Calculated properties

Crystal & Symmetry & System & Method & Remark & Result \\
\hline
Sc3Bi2Se & C2/m & neutral V_Bi center (site 3 of 3), cell size N_atoms = 36 & DFT-PBEsol & - & density of states within about 0.4 eV of the Fermi energy 0.525 states/eV per atom \\
KCO2H(1 0 0) surface & Cmcm & thickness t = 11.7 Å & BLYP & doubtful: it includes the strain energy of another functional's geometry & surface energy 0.20 J m⁻² \\
Ba5Mg(1 1 0) surface & P4/mmm & thickness t = 9.2 Å & AM05 & - & calculated band gap Eg 0.00 eV \\
U2SiGeO8 & C2 & - & optB88-vdW+U & - & net μ_spin per cell 8 μB; largest local spin magnetic moment μ_spin 2.060 μB \\
GaO & Imm2 & - & hybrid DFT (HSE06) & - & calculated minimum direct band gap 2.849 eV \\
Mn2B & Fddd & (010) surface, 3.5 Å film & DFT-PBEsol & doubtful & vacuum work function 4.27 eV \\
SrMg2P2O8 & P-3 & (10-11) surface, 7.8 Å film & r²SCAN+rVV10 & - & calculated minimum direct band gap 4.963 eV \\
Ti2Pd5(0 0 1) surface & C2/c & thickness t = 10.6 Å & hybrid DFT (HSE06) & - & calculated band gap Eg 0.00 eV \\
MoPt2Cu(1 1 0) surface & P4/mmm & thickness t = 7.8 Å & SOGGA & - & vacuum work function 4.95 eV \\
AlGaSbAs & Cmmm & - & hybrid DFT (HSE06) & - & calculated band gap Eg 0.84 eV \\
Ru5Pt2(0 1 0) surface & Immm & thickness t = 3.8 Å & DFT (r2SCAN) & - & vacuum work function 5.08 eV \\
Bi3SbAs4Se4 & Cm & - & r²SCAN+D3(BJ) & doubtful: the cell and its end members may not have kept one structure & ΔE_mix vs. C2/m BiAsSe and C2/m SbAsSe 1.075 meV/atom \\
GaAl3Sb4 & Pm & In substituting for Ga, 1 in 4 & CAM-B3LYP & - & calculated largest eigenvalue gap in the neighborhood of the Fermi level 3.512 eV; calculated HOMO-LUMO gap 3.512 eV \\
Ir5Cu2 & Immm & - & HSE12 & - & calculated band gap Eg 0.00 eV \\
Ag2MnSbSe4 & Pmn21 & neutral Se vacancy (site 1 of 3), 32-atom cell & r²SCAN+rVV10 & - & density of states within about 0.4 eV of the Fermi energy 0.175 states/eV per atom; spin polarization ratio near the Fermi energy 60.74 %; net μ_spin per cell 18.09 μB; largest local spin magnetic moment μ_spin 4.298 μB \\
Cu2NiO3(0 1 0) surface & Pmmn & thickness t = 4.7 Å & DFT-PBEsol & not the ground state & density of states within about 0.2 eV of the Fermi energy 0.829 states/eV per atom; spin polarization ratio near the Fermi energy 12.73 % \\